Crystal, System, Method, Remark, Result
hydrogen-passivated silicon (001) surface with 2×1 periodicity, "reaction PH3(g) + H* → PH2* + H2(g) (exchange with a surface group; the two bonds swap partners) at a surface Si atom, 2.36 nm² cell", HSE06-D3(BJ)//r2SCAN+rVV10, not checked against measurements, "activation barrier (from the adsorbed state) 2.17 eV; transition-state energy (relative to the separated reactants) 1.86 eV; reverse barrier (from the adsorbed products) 2.27 eV; overall barrier (largest rise from any state to a later one, desorption included) 2.17 eV"
"SiO₂(101) (α-cristobalite, 4.9 F/nm²)", "etch step (*O)SiF3 + HF(g) + HF(g) → *OH + HF(g) + SiF4(g) (HF breaking the last Si-O back bond, with a second HF as the proton's relay; once the site has reacted with 2 HF), 1.63 nm² cell", RPBE//r2SCAN+rVV10, "r2SCAN+rVV10 missed its lab check on barriers; a lower adsorbed state, with the proton already passed, may exist", activation barrier (from the adsorbed state) 1.53 eV